Computed values

Mn2Fe3Ge (space group P63/mmc), (11-22) surface by DFT (r2SCAN) -> WF 4.0 eV
Hf2Sb3Te (space group P4mm) by r²SCAN+rVV10 -> formation enthalpy -0.5 eV per atom